First-principles data

crystal, case, method, remark, result
otherwise H-covered Si(111), "reaction SiHCl3(g) → SiCl3* + H* (dissociative adsorption) at two neighbouring top atoms (bare Si and bare Si), 1.15 nm² cell", transition-state theory on RPBE//r2SCAN+rVV10, r2SCAN+rVV10 missed its lab check on barriers, log10 of the reaction rate per free site in s⁻¹ from the gas at 1 Torr and 400 °C -2.0; log10 of the reaction rate per free site in s⁻¹ from the gas at 1 Torr and 600 °C -1.1; log10 of the reaction rate per free site in s⁻¹ from the gas at 1 Torr and 800 °C -0.4; log10 of the reaction rate per free site in s⁻¹ from the gas at 1 Torr and 1000 °C 0.0
amorphous SiO₂ with an OH coverage of 4.1 nm⁻², "etch step (*O)3SiF + HF(g) → (*O)2SiF2 + *OH (HF breaking the Si-O back bond), at a site where one Si atom starts bonded to F at 1.58, O at 1.60, O at 1.61, O at 1.63 Å, 1.45 nm² cell", transition-state theory on ωB97M-V//r2SCAN+rVV10, "r2SCAN+rVV10 missed its lab check on barriers; one patch of a glass that a learned potential made; one site of one small amorphous model; the reference surface relaxed to a lower form; the surface is metastable, as it has a lower form", "log10 of the reaction rate per free site (s⁻¹) from the gas at 1 Torr and 25 °C -12.1; log10 of the reaction rate per free site (s⁻¹) from the gas at 1 Torr and 250 °C -5.9; log10 of the reaction rate per free site (s⁻¹) from the gas at 1 Torr and 600 °C -2.5; log10 of the rate coefficient in s⁻¹ for crossing the activation barrier from the adsorbed state, 25 °C -8.6; log10 of the rate coefficient in s⁻¹ for crossing the activation barrier from the adsorbed state, 250 °C 0.3; log10 of the rate coefficient in s⁻¹ for crossing the activation barrier from the adsorbed state, 600 °C 5.1"
clean AlN(11-20), "reaction SiH4(g) → SiH3* + H* (dissociative adsorption; SiH3 goes to the N atom and H to the Al atom) at two bonded surface atoms (bare Al and bare N), 1.07 nm² cell", transition-state theory on ωB97M-V//r2SCAN+rVV10, r2SCAN+rVV10 missed its lab check on barriers, "log10 of the reaction rate per free site in s⁻¹ from the gas at 1 Torr and 1100 °C 4.2; log10 of the reaction rate per free site in s⁻¹ from the gas at 1 Torr and 1350 °C 3.9; log10 of the reaction rate per free site in s⁻¹ from the gas at 1 Torr and 1600 °C 3.8; lg(k/s⁻¹), adsorbed state → TS, at 1100 °C 12.5; lg(k/s⁻¹), adsorbed state → TS, at 1350 °C 12.5; lg(k/s⁻¹), adsorbed state → TS, at 1600 °C 12.5"
Si₀.₅Ge₀.₅(100)(2×1) with one H per dimer atom, "etch step (*Ge)(*GeH)(*Si)SiH + H2O(g) → (*Ge)(*GeH)(*Si)Si(OH) + H2(g) (H2O replacing H), at a site where one Si atom starts bonded to H at 1.49, Si at 2.36, Ge at 2.40, Ge at 2.45 Å, 1.22 nm² cell", transition-state theory on RPBE//r2SCAN+rVV10, r2SCAN+rVV10 missed its lab check on barriers; one random arrangement of the alloy, log10 of the reaction rate per free site (s⁻¹) from the gas at 1 Torr and 25 °C -24.5; log10 of the reaction rate per free site (s⁻¹) from the gas at 1 Torr and 250 °C -12.8; log10 of the reaction rate per free site (s⁻¹) from the gas at 1 Torr and 600 °C -6.5
β-Si₃N₄(0001) with surface densities of 6.0 NH₂/nm² and 6.0 NH/nm², "etch step (*N)2(*NH)SiF + CH2F2(g) → (*N)2SiF2 + *NH(CH2F) (CH2F2 breaking the Si-N back bond (to *NH)), 1.50 nm² cell", transition-state theory on r2SCAN+rVV10, this method missed its lab check on barriers, "log10 of the reaction rate per free site (s⁻¹) from the gas at 1 Torr and 25 °C -60.0; log10 of the reaction rate per free site (s⁻¹) from the gas at 1 Torr and 250 °C -34.0; log10 of the reaction rate per free site (s⁻¹) from the gas at 1 Torr and 600 °C -20.0; log10 of the rate coefficient in s⁻¹ for crossing the activation barrier from the adsorbed state, 25 °C -54.0; log10 of the rate coefficient in s⁻¹ for crossing the activation barrier from the adsorbed state, 250 °C -26.5; log10 of the rate coefficient in s⁻¹ for crossing the activation barrier from the adsorbed state, 600 °C -11.8"
otherwise H-passivated 4H-SiC(0001), "reaction H(g) + F* → HF(g) (abstraction by a radical) at a surface Si atom, a neighbouring Si bears H, 0.98 nm² cell", transition-state theory on rev-vdW-DF2//r2SCAN+rVV10, r2SCAN+rVV10 missed its lab check on barriers; its electronic state is in doubt, log10 of the reaction rate per free site in s⁻¹ from the gas at 1 Torr and 1100 °C 1.9; log10 of the reaction rate per free site in s⁻¹ from the gas at 1 Torr and 1350 °C 2.5; log10 of the reaction rate per free site in s⁻¹ from the gas at 1 Torr and 1600 °C 3.0
α-AlF₃ (011̄2) surface with one additional AlF₃ unit on it, "ligand transfer F* + SiCl(CH3)3 → Cl* + SiF(CH3)3, which hands Cl to the added Al atom (originally bonded to 5 F), 1.92 nm² cell", transition-state theory on RPBE//r2SCAN+rVV10, r2SCAN+rVV10 missed its lab check on barriers; the barrier may be largely the molecule's release from another site, log10 of the reaction rate per free site (s⁻¹) from the gas at 1 Torr and 150 °C -15.2; log10 of the reaction rate per free site (s⁻¹) from the gas at 1 Torr and 250 °C -12.1; log10 of the reaction rate per free site (s⁻¹) from the gas at 1 Torr and 350 °C -10.0
Ge(001)-(2×1) with all other surface sites capped by Cl, "reaction Ge2H6(g) → GeH3* + GeH3* (dissociative adsorption) at the two atoms of one dimer (bare Ge and bare Ge), 2.56 nm² cell", transition-state theory on RPBE//r2SCAN+rVV10, r2SCAN+rVV10 missed its lab check on barriers; a lower path may exist, log10 of the reaction rate per free site in s⁻¹ from the gas at 1 Torr and 300 °C -7.8; log10 of the reaction rate per free site in s⁻¹ from the gas at 1 Torr and 400 °C -6.4; log10 of the reaction rate per free site in s⁻¹ from the gas at 1 Torr and 500 °C -5.3